compound & functional & remark & result \\
\hline
silicon diffusion in the Rh lattice & RPBE & the same calculation in r2SCAN missed its lab check & substitutional Si energy relative to the most stable Si site there 0.00 eV; relative stability of the Si_Rh–V_Rh pair (energy above the most stable Si state there) 1.59 eV \\
silicon migration along a Σ5 [001](210) symmetric tilt grain boundary of bcc-W & r2SCAN meta-GGA & this method missed its lab check & substitutional Si energy relative to the most stable Si site there 0.00 eV; energy penalty for Si as an interstitial or interstitialcy relative to its most stable state there 2.03 eV \\